[SCAN] ZrSn3S8 in R-3m, Sb substituting for S (next to 2 Sn and 1 Zr), 3.12% Sb: maximum atom-resolved spin moment = 0.267 Bohr magnetons
[PBE] In1 O4 Sc1 Zn1 in R3m: calculated direct band gap = 1.971 eV
[HSE06] HfZrO4 (hafnium zirconate) in P2_1: calculated bandgap = 5.75 eV
[PBEsol] Ba2Hf7O16 in R-3, neutral Hf vacancy (6-fold site), 25-atom cell, from the pure elements: defect formation energy = 18.70 eV
[PBEsol] Ge1 Si4 Sn3 in Pm-3m: heat of formation = 0.32 eV/atom
[AM05] Mo1 N2 Zr1 in P-6m2: near-Fermi-level density of states (DOS, window half-width ≈ 0.4 eV) = 0.527 states/eV per atom
[HSE06@PBE] Al1 Ga1 O3 (11-20) surface in R-3, d_slab = 9.9 Å: ionisation energy = 8.41 eV
[PBE] Mo2 Se3 Te1 in P-3m1, neutral vacant Te site, 36-atom simulation cell, with respect to the elemental phases (remark: doubtful: it includes the strain energy of another functional's geometry): defect formation energy = 1.33 eV
[PBE+D3(BJ)] CuGaBr4 in P2/m, sheet, 3 layers: mean nearest-neighbour distance = 2.551 Å, vertical distance between the top and bottom atoms = 15.27 Å, mean interlayer distance = 6.108 Å
[rev-vdW-DF2] Cr1 Ta1 Te4 in Pmn2_1, two-dimensional structure, 2 layers thick: near-Fermi-level density of states (DOS, window half-width ≈ 0.2 eV) = 0.327 states/eV per atom, spin polarisation of the electronic states near the Fermi level = -30.94 %, maximum atom-resolved spin moment = 2.686 Bohr magnetons
[r²SCAN] Au1 Li1 O2 in C2/c, Co-on-Au substitution, x_Co = 25%: total spin magnetic moment of the cell = 2 Bohr magnetons, maximum atom-resolved spin moment = 1.734 Bohr magnetons
[r²SCAN] As1 Au3 S3 in R3c: orientationally averaged effective hole mass (harmonic average) = 0.800 m_0